First-principles data

orthorhombic V<sub>3</sub>C<sub>2</sub> (space group Cmcm, #63) (temperature: 1600) was studied in PET-MAD, where its thermal expansion anisotropy (α<sub>max</sub> − α<sub>min</sub> along the cell axes) from 300 K to 1600 K in MD with a universal potential equals 6.0 10⁻⁶/K.